Calculated properties

crystal & symmetry & theory & remark & energy of mixing from ZrV2 and ZrZn2 in the Fd-3m structure [meV/atom] \\
\hline
VZn3Zr2 & R-3m & DFT-LDA & doubtful: it includes the strain energy of another functional's geometry & 46.80 \\